Calculated properties

r2SCAN predicts that Cu6AuZn5 [Immm] has an imaginary part of the interband dielectric function at 0.5 eV of 122, an imaginary part of the interband dielectric function at 0.75 eV of 37, an imaginary part of the interband dielectric function at 1 eV of 16, an imaginary part of the interband dielectric function at 1.25 eV of 7.6, an imaginary part of the interband dielectric function at 1.5 eV of 4.2 and an imaginary part of the interband dielectric function at 2 eV of 1.9.
r2SCAN predicts that NiIr3 [R-3m] has an imaginary part of the interband dielectric function at 0.5 eV of 171, an imaginary part of the interband dielectric function at 0.75 eV of 112, an imaginary part of the interband dielectric function at 1 eV of 68, an imaginary part of the interband dielectric function at 1.25 eV of 49, an imaginary part of the interband dielectric function at 1.5 eV of 39 and an imaginary part of the interband dielectric function at 2 eV of 29.
r2SCAN gives CaMgAuAl [Cmc2_1] an imaginary part of the interband dielectric function at 0.5 eV of 52, an imaginary part of the interband dielectric function at 0.75 eV of 42, an imaginary part of the interband dielectric function at 1 eV of 32, an imaginary part of the interband dielectric function at 1.25 eV of 23, an imaginary part of the interband dielectric function at 1.5 eV of 16 and an imaginary part of the interband dielectric function at 2 eV of 16.
r2SCAN gives NbRu2Ir [P4/mmm] an imaginary part of the interband dielectric function at 0.5 eV of 69, an imaginary part of the interband dielectric function at 0.75 eV of 51, an imaginary part of the interband dielectric function at 1 eV of 42, an imaginary part of the interband dielectric function at 1.25 eV of 32, an imaginary part of the interband dielectric function at 1.5 eV of 26 and an imaginary part of the interband dielectric function at 2 eV of 32.
r2SCAN predicts that Ta4AlC3 MAX phase has an imaginary part of the interband dielectric function at 3 eV of 18 and an imaginary part of the interband dielectric function at 5 eV of 9.8.
r2SCAN predicts that Pt4Au [R-3m] has an imaginary part of the interband dielectric function at 3 eV of 10 and an imaginary part of the interband dielectric function at 5 eV of 4.5.
r2SCAN gives Sc2MnZn3 [P6_3/mmc] an imaginary part of the interband dielectric function at 3 eV of 8.7 and an imaginary part of the interband dielectric function at 5 eV of 8.9.
r2SCAN predicts that Cr3Fe [Cmmm] has an imaginary part of the interband dielectric function at 0.5 eV of 32, an imaginary part of the interband dielectric function at 0.75 eV of 41, an imaginary part of the interband dielectric function at 1 eV of 36, an imaginary part of the interband dielectric function at 1.25 eV of 30, an imaginary part of the interband dielectric function at 1.5 eV of 23 and an imaginary part of the interband dielectric function at 2 eV of 24.
r2SCAN gives TbMgSn [I4/mmm] an imaginary part of the interband dielectric function at 3 eV of 15 and an imaginary part of the interband dielectric function at 5 eV of 7.7.
r2SCAN gives Sc4C2BiP [P-6m2] an imaginary part of the interband dielectric function at 0.5 eV of 24, an imaginary part of the interband dielectric function at 0.75 eV of 17, an imaginary part of the interband dielectric function at 1 eV of 12, an imaginary part of the interband dielectric function at 1.25 eV of 7.5, an imaginary part of the interband dielectric function at 1.5 eV of 7.1 and an imaginary part of the interband dielectric function at 2 eV of 12.
r2SCAN predicts that Ag3Zn2 [C2/m] has an imaginary part of the interband dielectric function at 3 eV of 7.6 and an imaginary part of the interband dielectric function at 5 eV of 3.4.
r2SCAN predicts that La3Zn8Ga3 [C2/m] has an imaginary part of the interband dielectric function at 0.5 eV of 67, an imaginary part of the interband dielectric function at 0.75 eV of 53, an imaginary part of the interband dielectric function at 1 eV of 48, an imaginary part of the interband dielectric function at 1.25 eV of 41, an imaginary part of the interband dielectric function at 1.5 eV of 38 and an imaginary part of the interband dielectric function at 2 eV of 26.
r2SCAN gives Ca2RuPtSn4 [Amm2] an imaginary part of the interband dielectric function at 3 eV of 13 and an imaginary part of the interband dielectric function at 5 eV of 8.3.
r2SCAN gives Ba2Sr3Pd2 [C2/m] an imaginary part of the interband dielectric function at 0.5 eV of 47, an imaginary part of the interband dielectric function at 0.75 eV of 35, an imaginary part of the interband dielectric function at 1 eV of 27, an imaginary part of the interband dielectric function at 1.25 eV of 23, an imaginary part of the interband dielectric function at 1.5 eV of 16 and an imaginary part of the interband dielectric function at 2 eV of 9.5.
r2SCAN gives MnCo5Ga2 [I4/mmm] an imaginary part of the interband dielectric function at 0.5 eV of 42, an imaginary part of the interband dielectric function at 0.75 eV of 31, an imaginary part of the interband dielectric function at 1 eV of 37, an imaginary part of the interband dielectric function at 1.25 eV of 35, an imaginary part of the interband dielectric function at 1.5 eV of 29 and an imaginary part of the interband dielectric function at 2 eV of 20.
r2SCAN gives La3Rh9Sn3Si2 [P-62m] an imaginary part of the interband dielectric function at 3 eV of 13 and an imaginary part of the interband dielectric function at 5 eV of 12.
r2SCAN predicts that Mn2Pd6B [P4/mmm] has an imaginary part of the interband dielectric function at 3 eV of 9.5 and an imaginary part of the interband dielectric function at 5 eV of 5.8.
r2SCAN predicts that NbRh2Pd [P4/mmm] has an imaginary part of the interband dielectric function at 3 eV of 36 and an imaginary part of the interband dielectric function at 5 eV of 7.2.
r2SCAN gives Pd3PtGa [Pnma] an imaginary part of the interband dielectric function at 0.5 eV of 96, an imaginary part of the interband dielectric function at 0.75 eV of 75, an imaginary part of the interband dielectric function at 1 eV of 49, an imaginary part of the interband dielectric function at 1.25 eV of 35, an imaginary part of the interband dielectric function at 1.5 eV of 28 and an imaginary part of the interband dielectric function at 2 eV of 21.
r2SCAN gives Nb2W3Mo4 [P-3m1] an imaginary part of the interband dielectric function at 0.5 eV of 93, an imaginary part of the interband dielectric function at 0.75 eV of 38, an imaginary part of the interband dielectric function at 1 eV of 33, an imaginary part of the interband dielectric function at 1.25 eV of 36, an imaginary part of the interband dielectric function at 1.5 eV of 33 and an imaginary part of the interband dielectric function at 2 eV of 26.
r2SCAN gives Ta3WRu2 [Imma] an imaginary part of the interband dielectric function at 0.5 eV of 78, an imaginary part of the interband dielectric function at 0.75 eV of 41, an imaginary part of the interband dielectric function at 1 eV of 35, an imaginary part of the interband dielectric function at 1.25 eV of 35, an imaginary part of the interband dielectric function at 1.5 eV of 38 and an imaginary part of the interband dielectric function at 2 eV of 32.
r2SCAN predicts that Mn4Co3Ni [P4/mmm] has an imaginary part of the interband dielectric function at 0.5 eV of 54, an imaginary part of the interband dielectric function at 0.75 eV of 37, an imaginary part of the interband dielectric function at 1 eV of 24, an imaginary part of the interband dielectric function at 1.25 eV of 19, an imaginary part of the interband dielectric function at 1.5 eV of 18 and an imaginary part of the interband dielectric function at 2 eV of 17.
r2SCAN predicts that VRhIr2 [Cmcm] has an imaginary part of the interband dielectric function at 0.5 eV of 46, an imaginary part of the interband dielectric function at 0.75 eV of 39, an imaginary part of the interband dielectric function at 1 eV of 37, an imaginary part of the interband dielectric function at 1.25 eV of 48, an imaginary part of the interband dielectric function at 1.5 eV of 53 and an imaginary part of the interband dielectric function at 2 eV of 57.
r2SCAN gives MnSbS2 [R-3m] an imaginary part of the interband dielectric function at 3 eV of 8.6 and an imaginary part of the interband dielectric function at 5 eV of 5.2.
r2SCAN predicts that Sr3ZnRhO6 [R-3c] has an imaginary part of the interband dielectric function at 0.5 eV of 1.7, an imaginary part of the interband dielectric function at 0.75 eV of 0.11, an imaginary part of the interband dielectric function at 1 eV of 0.01, an imaginary part of the interband dielectric function at 1.25 eV of 0.35, an imaginary part of the interband dielectric function at 1.5 eV of 1.9 and an imaginary part of the interband dielectric function at 2 eV of 0.86.
r2SCAN predicts that Ba2Pt6GaAs [R-3m] has an imaginary part of the interband dielectric function at 0.5 eV of 61, an imaginary part of the interband dielectric function at 0.75 eV of 37, an imaginary part of the interband dielectric function at 1 eV of 21, an imaginary part of the interband dielectric function at 1.25 eV of 17, an imaginary part of the interband dielectric function at 1.5 eV of 15 and an imaginary part of the interband dielectric function at 2 eV of 18.
r2SCAN predicts that Zr2IrGa8 [P4/mmm] has an imaginary part of the interband dielectric function at 0.5 eV of 59, an imaginary part of the interband dielectric function at 0.75 eV of 47, an imaginary part of the interband dielectric function at 1 eV of 39, an imaginary part of the interband dielectric function at 1.25 eV of 35, an imaginary part of the interband dielectric function at 1.5 eV of 24 and an imaginary part of the interband dielectric function at 2 eV of 20.
r2SCAN predicts that Mg8IrBi2 [C2/m] has an imaginary part of the interband dielectric function at 3 eV of 16 and an imaginary part of the interband dielectric function at 5 eV of 4.0.
r2SCAN gives Cr4RhIr [F-43m] an imaginary part of the interband dielectric function at 0.5 eV of 156, an imaginary part of the interband dielectric function at 0.75 eV of 135, an imaginary part of the interband dielectric function at 1 eV of 50, an imaginary part of the interband dielectric function at 1.25 eV of 37, an imaginary part of the interband dielectric function at 1.5 eV of 40 and an imaginary part of the interband dielectric function at 2 eV of 48.
r2SCAN gives LuCo3B2 [P6/mmm] an imaginary part of the interband dielectric function at 3 eV of 13 and an imaginary part of the interband dielectric function at 5 eV of 7.7.
r2SCAN gives Ti2MnCu [P4/mmm] an imaginary part of the interband dielectric function at 0.5 eV of 33, an imaginary part of the interband dielectric function at 0.75 eV of 21, an imaginary part of the interband dielectric function at 1 eV of 21, an imaginary part of the interband dielectric function at 1.25 eV of 20, an imaginary part of the interband dielectric function at 1.5 eV of 21 and an imaginary part of the interband dielectric function at 2 eV of 22.
r2SCAN predicts that ScRhAu2 [I-4m2] has an imaginary part of the interband dielectric function at 0.5 eV of 4.8, an imaginary part of the interband dielectric function at 0.75 eV of 12, an imaginary part of the interband dielectric function at 1 eV of 19, an imaginary part of the interband dielectric function at 1.25 eV of 25, an imaginary part of the interband dielectric function at 1.5 eV of 29 and an imaginary part of the interband dielectric function at 2 eV of 26.